Computed values

DFT (r2SCAN) predicts that ZnF3 (No. 167) has an averaged Zn self-IFC of 251 N/m and an averaged F self-IFC of 92 N/m. DFT (r2SCAN) predicts that chlorothionite (K2Cu(SO4)Cl2) has an averaged K self-IFC of 38 N/m, an averaged Cu self-IFC of 162 N/m, an averaged S self-IFC of 1197 N/m, an averaged Cl self-IFC of 65 N/m and an averaged O self-IFC of 348 N/m. DFT (r2SCAN) gives Ca2RuO4 (No. 61) an averaged Ca self-IFC of 136 N/m, an averaged Ru self-IFC of 466 N/m and an averaged O self-IFC of 178 N/m. DFT (r2SCAN) gives BaZn2(BO3)2 (No. 19) an averaged Ba self-IFC of 84 N/m, an averaged Zn self-IFC of 199 N/m, an averaged B self-IFC of 613 N/m and an averaged O self-IFC of 321 N/m. DFT (r2SCAN) predicts that monoclinic SiP2O7 has an averaged Si self-IFC of 484 N/m, an averaged P self-IFC of 1080 N/m and an averaged O self-IFC of 433 N/m. r2SCAN+rVV10 gives alpha-SnS an averaged Sn self-IFC of 81 N/m and an averaged S self-IFC of 83 N/m. r2SCAN+rVV10 gives AgMgGaTe3 (No. 8) an averaged Ag self-IFC of 53 N/m, an averaged Mg self-IFC of 83 N/m, an averaged Ga self-IFC of 119 N/m and an averaged Te self-IFC of 110 N/m. DFT (r2SCAN) gives ordered Ba0.5Sr0.5Hf0.5Zr0.5O3 (No. 4) an averaged Ba self-IFC of 114 N/m, an averaged Sr self-IFC of 81 N/m, an averaged Hf self-IFC of 367 N/m, an averaged Zr self-IFC of 356 N/m and an averaged O self-IFC of 167 N/m. r2SCAN+rVV10 predicts that YbI2 (P-3m1) has an averaged Yb self-IFC of 74 N/m and an averaged I self-IFC of 54 N/m. DFT (r2SCAN) gives CaGeF6 (No. 148) an averaged Ca self-IFC of 147 N/m, an averaged Ge self-IFC of 615 N/m and an averaged F self-IFC of 156 N/m. r2SCAN+rVV10 gives AmOBr (P4/nmm) an averaged Am self-IFC of 170 N/m, an averaged O self-IFC of 134 N/m and an averaged Br self-IFC of 54 N/m. DFT (r2SCAN) predicts that GaAlO3 (No. 155) has an averaged Ga self-IFC of 308 N/m, an averaged Al self-IFC of 313 N/m and an averaged O self-IFC of 273 N/m. r2SCAN+U predicts that RbMnF4 (P21/c) has an averaged Rb self-IFC of 39 N/m, an averaged Mn self-IFC of 415 N/m and an averaged F self-IFC of 116 N/m. r2SCAN+U gives GeVO4 (No. 109) an averaged Ge self-IFC of 386 N/m, an averaged V self-IFC of 358 N/m and an averaged O self-IFC of 262 N/m. r2SCAN+rVV10 gives RbAu3Se2 (P-3m1) an averaged Rb self-IFC of 19 N/m, an averaged Au self-IFC of 103 N/m and an averaged Se self-IFC of 139 N/m. DFT (r2SCAN) gives double perovskite Ba2YSbO6 (Fm-3m) an averaged Ba self-IFC of 89 N/m, an averaged Y self-IFC of 270 N/m, an averaged Sb self-IFC of 588 N/m and an averaged O self-IFC of 176 N/m. DFT (r2SCAN) predicts that Rb4Mg3H10 (No. 64) has an averaged Rb self-IFC of 32 N/m, an averaged Mg self-IFC of 121 N/m and an averaged H self-IFC of 46 N/m. DFT (r2SCAN) gives La2InSbO7 (No. 74) an averaged La self-IFC of 196 N/m, an averaged In self-IFC of 247 N/m, an averaged Sb self-IFC of 544 N/m and an averaged O self-IFC of 179 N/m. r2SCAN+rVV10 predicts that HgGa4As4Se (No. 160) has an averaged Hg self-IFC of 85 N/m, an averaged Ga self-IFC of 154 N/m, an averaged As self-IFC of 178 N/m and an averaged Se self-IFC of 125 N/m. DFT (r2SCAN) predicts that MgAgP (No. 216) has an averaged Mg self-IFC of 73 N/m, an averaged Ag self-IFC of 40 N/m and an averaged P self-IFC of 114 N/m. r2SCAN+U gives Gd2W2O7 (I41/a) an averaged Gd self-IFC of 188 N/m, an averaged W self-IFC of 450 N/m and an averaged O self-IFC of 197 N/m. DFT (r2SCAN) predicts that V (No. 229) has an averaged V self-IFC of 105 N/m. r2SCAN+rVV10 gives Ag2WS4 (P-42m) an averaged Ag self-IFC of 72 N/m, an averaged W self-IFC of 487 N/m and an averaged S self-IFC of 161 N/m. r2SCAN+U predicts that AgMo3O6(PO4)2 (P21/m) has an averaged Ag self-IFC of 33 N/m, an averaged Mo self-IFC of 737 N/m, an averaged P self-IFC of 979 N/m and an averaged O self-IFC of 320 N/m. r2SCAN+rVV10 gives C6H10EuN3O11P2 (C2/c) an averaged Eu self-IFC of 225 N/m, an averaged C self-IFC of 831 N/m, an averaged P self-IFC of 976 N/m, an averaged O self-IFC of 399 N/m, an averaged N self-IFC of 830 N/m and an averaged H self-IFC of 230 N/m. DFT (r2SCAN) gives Ti2Cu (I4/mmm) an averaged Ti self-IFC of 153 N/m and an averaged Cu self-IFC of 62 N/m. r2SCAN+U+rVV10 predicts that Mn(H2SO4)2(HSO4)2 (No. 14) has an averaged Mn self-IFC of 141 N/m, an averaged H self-IFC of 201 N/m, an averaged S self-IFC of 1287 N/m and an averaged O self-IFC of 429 N/m. DFT (r2SCAN) gives NaYO2 (C2/c) an averaged Na self-IFC of 61 N/m, an averaged Y self-IFC of 251 N/m and an averaged O self-IFC of 141 N/m. r2SCAN+U predicts that SrVSi2O6 (C2/c) has an averaged Sr self-IFC of 131 N/m, an averaged V self-IFC of 228 N/m, an averaged Si self-IFC of 722 N/m and an averaged O self-IFC of 316 N/m. DFT (r2SCAN) gives V3PN (No. 63) an averaged V self-IFC of 198 N/m, an averaged P self-IFC of 246 N/m and an averaged N self-IFC of 254 N/m. r2SCAN+rVV10 predicts that ordered SrTe0.8Se0.2 (No. 139) has an averaged Sr self-IFC of 66 N/m, an averaged Te self-IFC of 72 N/m and an averaged Se self-IFC of 52 N/m. r2SCAN+rVV10 gives AgIn5Se4S4 (P-42m) an averaged Ag self-IFC of 52 N/m, an averaged In self-IFC of 149 N/m, an averaged Se self-IFC of 123 N/m and an averaged S self-IFC of 121 N/m.